[r2SCAN meta-GGA] LaRuRhP2 (I-4m2, No. 119): resistivity times mean free path, ρλ (along c) = 15.41 10⁻¹⁶ Ω m²
[r2SCAN meta-GGA] SrTiPt2Al (I-4m2, No. 119): resistivity times mean free path, ρλ (along c) = 34.46 10⁻¹⁶ Ω m²
[r2SCAN meta-GGA] LaAu2In2 (I4/mmm, No. 139): resistivity times mean free path, ρλ (along c) = 20.34 10⁻¹⁶ Ω m²
[r2SCAN meta-GGA] LaRuCoB2 (I-4m2, No. 119): resistivity times mean free path, ρλ (along c) = 31.73 10⁻¹⁶ Ω m²
[DFT (PBEsol)] SrMg2PtIn (I4mm, No. 107): resistivity times mean free path, ρλ (along c) = 11.81 10⁻¹⁶ Ω m²
[r2SCAN meta-GGA] Ag3Cu2In (P-6m2, No. 187): resistivity times mean free path, ρλ (along c) = 12.18 10⁻¹⁶ Ω m²
[r2SCAN meta-GGA] Ca2Ag3 (P-3m1): resistivity times mean free path, ρλ (along c) = 15.68 10⁻¹⁶ Ω m²
[r2SCAN meta-GGA] ZrRu2Si2 (I4/mmm, No. 139): resistivity times mean free path, ρλ (along c) = 9.899 10⁻¹⁶ Ω m²